With r2SCAN+rVV10, we obtain for the band of the Si-O stretch of OH bonded to Si (the lower in wavenumber of 2 such; one mode per cell) at the reacting site after the step O-SiH3* + H2O → O-SiH2(OH)* + H2 (earlier: SiH3(NiPr2) binds at O-H and loses NiPr2 as HNiPr2) on SiO2(101) (α-cristobalite, 4.9 single silanols/nm²) (lateral cell size 1.6 nm²) (remark: not checked against measurements; the product may have lower forms) an IR intensity per cell with the field normal to the surface of 3.8 km/mol.
With r2SCAN+rVV10, we obtain for the band of the rock of AsH2 bonded to Si (one mode per cell) at the reacting site after the step AsH3(g) → AsH2* + H* (at the two atoms of one dimer (bare Si and bare Ge)) on adsorbate-free Si(001)-(2x1) (lateral cell size 2.4 nm²) (remark: not checked against measurements; this method's intensities are noisy on Si and Ge, and weak ones by twofold or more; the product may have lower forms) an IR intensity per cell with the field normal to the surface of 2.7 km/mol.
With DFT (PBEsol), we obtain for the band of the Hf-O stretch of OH bonded to Hf (mixed with the torsion of OH bonded to Hf; one mode per cell) at the reacting site before the step OH* + aniline → NHPh* + H2O on hydroxylated monoclinic HfO2(-111) slab carrying 2.3 bridging and 2.3 terminal OH groups per square nanometer (lateral cell size 1.3 nm²) (remark: not checked against measurements) an IR intensity per cell with the field normal to the surface of 29 km/mol.
With DFT (PBEsol), we obtain for the band of the Ge-H stretch of GeH bonded to three Ge (4 modes per cell) at the reacting site after the step Ge-H* + Hf(NEtMe)4 → Ge-Hf(NEtMe)3* + HNEtMe on Ge(100)-(2×1)-H phase with all dimers doubly occupied as H–Ge–Ge–H (lateral cell size 1.3 nm²) (remark: not checked against measurements; the product may have lower forms) an IR intensity per cell with the field normal to the surface of 69 km/mol.